{"compound": "Sr2CuSbI2", "space_group": "R3m, no. 160", "method": "r2SCAN+rVV10 with independent particles and HSE06's gap, at long wavelengths", "zero-frequency birefringence at the independent-particle level": 0.364, "independent-particle refractive index in the long-wavelength limit": 2.51}
{"compound": "PI3 (phosphorus triiodide)", "space_group": "R-3, no. 148", "method": "r2SCAN+rVV10", "static dielectric constant ε0": 6.7, "experiment": "PI3 (P63): static permittivity 3.66 (293 K, at 375 MHz)"}
{"compound": "ScAu2Si2", "space_group": "I4/mmm, no. 139", "method": "r²SCAN", "magnetic moment per atom [μ_B/atom]": 0.00}
{"compound": "BaAu2O2", "space_group": "I41/amd, no. 141", "method": "r²SCAN", "E_form [eV atom⁻¹]": -1.27}
{"compound": "ScTi2VC4", "space_group": "R-3m", "method": "r²SCAN", "E_form [eV atom⁻¹]": -0.73}
{"compound": "Sb4Te3", "space_group": "R-3m", "method": "rev-vdW-DF2", "E_form [eV atom⁻¹]": -0.08}
{"compound": "CaIr2In7", "space_group": "I4/mmm, no. 139", "method": "r²SCAN", "width of the photon-energy interval showing hyperbolic behaviour [eV]": 0.00, "chroma": 9, "L* value": 83, "a*": -2, "CIE b*": 9, "smallest principal plasma frequency ħω_p [eV]": 5.34}
{"compound": "Li3Al3SiCl16", "space_group": "P-43n", "method": "r²SCAN", "atomic volume [Å3/atom]": 27.3}
{"compound": "TlIn3AsP3", "space_group": "Pmm2, no. 25", "method": "r2SCAN+rVV10", "magnetic moment per atom [μ_B/atom]": 0.00}
{"compound": "LaCuSb2", "space_group": "P4/nmm, no. 129", "method": "r²SCAN", "lowest principal resistivity ρ_min at 300 K (phonon scattering only) [μΩ-cm]": 29.02, "ratio of the largest to the smallest principal resistivity": 11.67, "phonon-limited resistivity at 77 K from the Ziman formula (r2SCAN) [μΩ-cm]": 8.84, "phonon-limited (1/ρ)(dρ/dT) at T = 300 K from r2SCAN [% per K]": 0.343, "Drude mean free time of electrons at 300 K from the r2SCAN functional [fs]": 5.2, "ħω_p (r²SCAN) [eV]": 4.76}
{"compound": "CaInSbTe", "space_group": "P3m1, no. 156", "method": "r2SCAN+rVV10", "E_form [eV atom⁻¹]": -0.88}
{"compound": "SrPd2Al2", "space_group": "I4/mmm, no. 139", "method": "r2SCAN, for the best-conducting or the mean polarisation", "ħω_p of the lowest plasmon (most conductive polarisation or polarisation average) [eV]": 12.90}